formula & system & functional & remark & result \\
\hline
am-InGaZnO$_4$ & O atom (bonded to 1 In, 1 Ga and 1 Zn; to 1 In, 1 Ga and 2 Zn without the defect; 2.69 Å from the defect) at an O vacancy holding one H (charge -1; as H on metal; the missing O was bonded to 1 In, 1 Ga and 1 Zn; nearest metals Zn at 2.0 Å, In at 2.1 Å, Ga at 2.2 Å, Ga at 2.6 Å and Ga at 2.9 Å) & DFT-r2SCAN & not checked against measurements; a learned potential made the glass; it may ionize in a larger cell; metals trap two of the electrons, and in HSE06 such forms are almost never as stable as charge +1; without the cell's charged background, about 0.2 eV higher per unit of positive charge; with the core hole its sign may differ & O 1s XPS binding energy shift (initial-state approximation) referenced to the mean of all O sites in the defect-free film -0.35 eV; initial-state O 1s core-level binding energy shift relative to the same atom in the defect-free structure -0.28 eV \\
amorphous In-Ga-Zn-O (In:Ga:Zn = 1:3:2) & O atom (bonded to 1 In and 2 Ga; to 1 In, 2 Ga and 1 Zn without the defect; 3.78 Å from the defect) at an O vacancy holding one H (charge -1; as H on metal; the missing O was bonded to 2 Ga and 1 Zn; nearest metals Zn at 1.2 Å, Ga at 1.8 Å, Ga at 2.2 Å, Zn at 3.1 Å and Zn at 3.6 Å) & DFT-r2SCAN & not checked against measurements; a learned potential made the glass; metals trap two of the electrons, and in HSE06 such forms are almost never as stable as charge +1; includes a lasting rearrangement of the glass; without the cell's charged background, about 0.2 eV higher per unit of positive charge; with the core hole its sign may differ & O 1s XPS binding energy shift (initial-state approximation) referenced to the mean of all O sites in the defect-free film -0.59 eV; initial-state O 1s core-level binding energy shift relative to the same atom in the defect-free structure -0.32 eV \\
amorphous In-Ga-Zn-O (In:Ga:Zn = 1:1:2) & O atom (bonded to 1 In and 2 Zn; 3.94 Å from the defect) at interstitial H (charge +1; as a hydroxyl; nearest metals Ga at 2.4 Å, Ga at 2.6 Å, In at 2.8 Å, Zn at 3.1 Å and In at 3.3 Å) & DFT-r2SCAN & not checked against measurements; a learned potential made the glass; without the cell's charged background, about 0.2 eV higher per unit of positive charge; with the core hole its sign may differ & O 1s XPS binding energy shift (initial-state approximation) referenced to the mean of all O sites in the defect-free film -0.73 eV; initial-state O 1s core-level binding energy shift relative to the same atom in the defect-free structure 0.03 eV \\
a-GaZnO (Ga:Zn = 1:1) & O atom (neighbours Ga at 1.83 Å (which has 4 O), Ga at 1.92 Å (5 O), Zn at 1.93 Å (5 O)), defect-free, melt-quenched sample 1 & DFT-r2SCAN & not checked against measurements; a learned potential made the glass & O 1s XPS binding energy shift (initial-state approximation) referenced to the mean of all O sites in the defect-free film -0.40 eV \\